| crystal | symmetry | system | theory | remark | result |
|---|---|---|---|---|---|
| monoclinic HfO2 | P2_1/c, monoclinic | pair made of a substitutional In impurity at the Hf site and a Cu interstitial, charge -1, spin 1/2, about C1 symmetry, nucleus: Hf with 7 O at 2.04 to 2.28 Å, 4.36 Å from the atom with the most spin | r2SCAN on HSE06 geometries | this charge is never the stable one | spin-up minus spin-down electron count in the atom's Voronoi cell 0.020 electrons |
| amorphous SiO2 surface with 4.1 OH groups per nm² | - | gain peak (mostly the Si-O stretch of OH bonded to Si) in the infrared difference spectrum (after less before, reacting groups only, field normal to the surface, 20 cm-1 line width) of the step (O)2Hf(NEtMe)2* + H2O → (O)2Hf(NEtMe)(OH)* + HNEtMe (earlier: Hf(NEtMe)4 binds at O-H and loses NEtMe as HNEtMe, then the grafted group loses NEtMe as HNEtMe to another O-H), simulation cell of 1.5 nm² | r2SCAN+rVV10 | such values missed their lab check in r2SCAN+rVV10; one small patch, and a learned potential made the glass; the product may have lower forms | ω_harm 1018 cm⁻¹ |